DFT results

B2 MnNi (#221) by LDA → DOS within ~0.2 eV of E_F 0.827 states/eV per atom, ⟨v_F⟩ 3.437 10⁵ m/s, spin polarisation of the electronic states near the Fermi level -58.03 %, largest on-site spin moment 3.262 μB
Nb4InSnC2 (#187) by WC → DOS within ~0.2 eV of E_F 0.493 states/eV per atom
TaW2Ru (#225), at the lattice parameters of TaW2Ag by HSE → calculated band gap 0.00 eV
AgNa2AsS4 (#31), at the lattice parameters of AgCu2AsS4 by GGA-PBEsol → calculated band gap 0.68 eV
HfPd2In (#123), +1.5% axial strain along [100] at fixed cross-section by r²SCAN (remark: without LO-TO splitting) → highest-frequency Γ mode without LO–TO splitting 161 cm⁻¹
Mo3Co3Al2 (#155) by N12 → DOS within ~0.2 eV of E_F 0.937 states/eV per atom
C14H22CuN4 (#2) by rVV10 (remark: doubtful) → electron effective mass m* 4.67 m_e
LuTeF (#2), at the lattice parameters of InTeF by HSE06+D3(BJ) → calculated minimum vertical band gap 3.087 eV
Al5GaP5As (#25) by SevenNet-l3i5 (machine-learned potential) (remark: without LO-TO splitting) → highest-frequency Γ mode without LO–TO splitting 424 cm⁻¹
Mg3MoN4 (#31), +1.5% biaxial (010) strain at constant perpendicular cell length by MS-B86bl (remark: doubtful) → direction-averaged hole mass m_h (harmonic mean) 1.764 m_e
Cu6Si2O7 (#12) by r²SCAN → direction-averaged hole mass m_h (harmonic mean) 3.117 m_e
RbNiO6I (#149), P = 6 GPa by DD-RSH-CAM → photon energy at which the absorption coefficient reaches 10 μm⁻¹ 5.062 eV, optical reflectivity at a wavelength of 589 nm 10.56 %, n at 589 nm 1.963, imaginary refractive index (589 nm) 0.000, n at 193 nm 1.462, imaginary refractive index (193 nm) 1.256